amorphous ternary oxide containing indium and zinc in a mole ratio of 1 to 3, O atom (bonded to 1 In and 3 Zn at 2.01 to 2.18 Å), sample 5, generated by quenching, no defect introduced | r2SCAN with semicore states (remark: such values missed their lab check; a learned potential made the glass) | ¹⁷O quadrupolar coupling constant C_Q -2.92 MHz
cubic Y2O3 in Ia-3, Au migration by the interstitial mechanism, path: the lowest for long-range travel, charge -1 | hybrid DFT (HSE06) (remark: not checked against measurements) | diffusion barrier 1.65 eV
alpha-Al2O3, Y-for-Al substitution complexed with a La-for-Al substitution, charge +2, spin 1, about C1 symmetry, nucleus: O with 3 Al at 1.86 to 1.92 Å, 1 O at 2.11 Å and 1 La at 2.24 Å, 2.11 Å from the atom with the most spin | r2SCAN on HSE06 geometries | electric quadrupole interaction constant eQV_zz/h of O-17 -4.17 MHz | spin density integrated over the atom's Voronoi cell 0.309 electrons
clean Re(0001) single-crystal surface, ordered monolayer of the thiol C6H6S (R-SH → RS* + ½ H2, R = phenyl), areal density 4.36 nm⁻², 2-molecule supercell | rev-vdW-DF2 (remark: this kind of calculation missed its lab check) | d_SAM (top uncoated-surface atom to top adsorbate atom, excl. H) 5.9 angstrom